Task: estimate the r2SCAN result for Zr4C2O3(0001) surface (R-3m).
Answer: surface energy 0.35 J/m2

Task: estimate the r2SCAN result for the (013) surface of MnNiSi (Pnma).
Answer: surface energy 2.05 J/m2

Q: What does r2SCAN give for SrBiZnVO6(100) surface (Pnma)?
A: The surface energy is 0.67 J/m2.

Task: estimate the r2SCAN result for Cu6PdO8(011) surface (Immm).
Answer: surface energy 0.88 J/m2

Q: What does r2SCAN+rVV10 give for Al14As3P11(11-20) surface (P3)?
A: The surface energy is 1.04 J/m2.

Q: What does r2SCAN give for the (010) surface of Be5O4Te (C2221)?
A: The surface energy is 0.05 J/m2.

Task: estimate the r2SCAN+U result for Bi2NiO4(102) surface (P4/ncc) (nonmagnetic calculation).
Answer: surface energy 0.68 J/m2

Task: estimate the r2SCAN result for the (11-20) surface of Sc2HfTaOs4 (R-3m).
Answer: surface energy 2.83 J/m2

Q: What does r2SCAN+rVV10 give for SiSF2(031) surface (Amm2)?
A: The surface energy is 0.13 J/m2.

Q: What does r2SCAN give for Zn8Al8BiAs7S8(31-1) surface (Cm)?
A: The surface energy is 0.58 J/m2.

Q: What does r2SCAN+rVV10 give for HfCoP(210) surface (Pnma) (nonmagnetic calculation)?
A: The surface energy is 2.29 J/m2.

Task: estimate the r2SCAN result for InGa2AlO6(100) surface (C2/m).
Answer: surface energy 0.59 J/m2

Task: estimate the r2SCAN result for Al12O17(10-11) surface (P63mc) (remark: perhaps lowered by a distortion).
Answer: surface energy 1.60 J/m2

Task: estimate the r2SCAN+U result for the (10-14) surface of MgNi7Si4O16 (R-3m).
Answer: surface energy 1.60 J/m2

Q: What does r2SCAN give for MgTiS2(10-13) surface (P63/mmc)?
A: The surface energy is 0.97 J/m2.

Q: What does r2SCAN give for the (012) surface of LiBa3Cu2Se2SF3 (Pmmn)?
A: The surface energy is 0.46 J/m2.

Q: What does r2SCAN give for LaCoSn2(131) surface (Cmcm)?
A: The surface energy is 0.88 J/m2.

Task: estimate the r2SCAN result for K2Pt8P(131) surface (Amm2).
Answer: surface energy 1.23 J/m2

Task: estimate the r2SCAN+rVV10 result for the (010) surface of Hf3Zr3O10Se2 (P21/c).
Answer: surface energy 1.92 J/m2

Task: estimate the r2SCAN result for CaNiGe(100) surface (P21/c) (nonmagnetic calculation).
Answer: surface energy 0.77 J/m2

Task: estimate the r2SCAN+rVV10 result for CdZn3Sn4N8(112) surface (P-4) (remark: may be polar).
Answer: surface energy 2.12 J/m2

Task: estimate the r2SCAN+rVV10 result for In2SbS2(0001) surface (P-3m1).
Answer: surface energy 0.13 J/m2

Q: What does r2SCAN give for LiScZr15O31(001) surface (P1) (remark: may be polar)?
A: The surface energy is 1.32 J/m2.

Task: estimate the r2SCAN result for Y2GeSi(012) surface (P21/m).
Answer: surface energy 1.09 J/m2

Task: estimate the r2SCAN+rVV10 result for the (001) surface of LuTe3 (P21/c).
Answer: surface energy 0.14 J/m2

Q: What does r2SCAN+rVV10 give for Li3B4N4(101) surface (Immm)?
A: The surface energy is 0.69 J/m2.

Q: What does r2SCAN+rVV10 give for ArXe35(30-32) surface (P-6m2)?
A: The surface energy is 0.06 J/m2.

Task: estimate the r2SCAN result for YSbSi2As8Te6(10-1) surface (P-1) (remark: may be polar).
Answer: surface energy 0.41 J/m2

Q: What does r2SCAN give for Pt2SnSb(20-21) surface (P-6m2)?
A: The surface energy is 0.99 J/m2.

Task: estimate the r2SCAN result for RhIrSb(210) surface (Pnma).
Answer: surface energy 1.29 J/m2

Q: What does r2SCAN+U give for nickel pyrovanadate(100) surface (P21/c)?
A: The surface energy is 0.85 J/m2.

Task: estimate the r2SCAN result for the (10-11) surface of VN (P63/mmc).
Answer: surface energy 2.43 J/m2